At the DD-PBE0 on HSE06 geometries level, Si on N's site next to a vacancy of N in beta-Si3N4 (P63/m) (charge -3, spin 1/2, on the N site with 3 Si at a mean 1.74 Å and the N site with 3 Si at a mean 1.74 Å, about C1 symmetry) shows a total nitrogen spin population of 0.27 electrons and a total silicon spin population of 0.73 electrons.

At the r²SCAN+rVV10 level, Si2H6 adsorbed on hydroxylated anatase TiO2(001), with 4.7 terminal OH per nm² (coverage 0.78 per nm², intact) (remark: not checked against measurements; the real surface's reconstruction is left out; at best metastable, as a reacted form is lower in r2SCAN+rVV10) shows a binding energy to the surface (negative if bound) of -0.41 eV.

According to HSE06, P_i in diamond-cubic Ge (with the pure elements as reservoirs) (remark: an unsure finite-size correction; a lower state may be missing; not checked against measurements) has a ΔH_f (E_F = E_VBM + E_g/2) of 3.49 eV, a preferred defect charge q with the electron chemical potential at mid-gap of 1 e, an E_f(q = +1, E_F = E_VBM) of 3.11 eV, an E_f(q = 0, E_F = E_VBM) of 3.54 eV and an E_f(q = -1, E_F = E_VBM) of 4.13 eV.

According to rev-vdW-DF2, Zr5Si4 (P41212) has a highest phonon wavenumber, LO-TO splitting not included of 396 cm-1, a zero-point energy of 0.042 eV atom⁻¹ and a S_vib at 298 K per mole of formula units of 235.3 J/(mol K).